DFT results

r²SCAN run on Cr2InTe4 in Fd-3m finished: E_f = -0.5 eV per atom
r²SCAN run on AlCa2LiC2 in Ibam finished: E_f = 0.0 eV per atom